First-principles data

formula  space group  theory  CBM effective mass [m0]
YInSe3  P3m1  r2SCAN+rVV10  0.20
TcRb2I4Cl2  C2/m  r2SCAN+rVV10  7.20
ordered Hg0.5Zn0.5Te  Cm  r2SCAN+rVV10  0.06
warwickite-type MgGaO4B  -  r²SCAN  0.43
K2LiMnCl5  Cmc21  r2SCAN+U+rVV10  40.00
FeMnS2  P-4m2  r2SCAN+rVV10  1.10
CaTi4As6O24  R-3  r²SCAN  9.90
PdZn2Tl3F9  P-3m1  r²SCAN  4.00
HfTi2Ni4Sb4  I-42m  r²SCAN  1.20
Ca2BaTe3  P-3m1  r2SCAN+rVV10  0.38
C12H12F4O8Zn  P-1  r2SCAN+rVV10  4.10
C10H14B2Cl4MnN2O4  P-1  r2SCAN+rVV10  4.10
UH2Br  R-3m  r2SCAN+rVV10  1.60
Bi2SeCl2  C2/m  r2SCAN+rVV10  0.50
IrAgS2  P21/m  r²SCAN  0.35
W4Ta3La7O30  P-1  r²SCAN  13.00
C12H26Br2N2O2  P-1  r2SCAN+rVV10  1.40
melilite-type Be2La2GeO7  -  r²SCAN  0.59
Mo2AmCsO8  Pccm  r²SCAN  8.70
ScYO2S  P4mm  r²SCAN  0.92
FeOF  Pmn21  r2SCAN+U  15.00
K6PbF8  R-3  r²SCAN  1.60
SnSr2O4  Cmce  r²SCAN  0.41
DyTbTl2S4  P2/m  r2SCAN+rVV10  1.10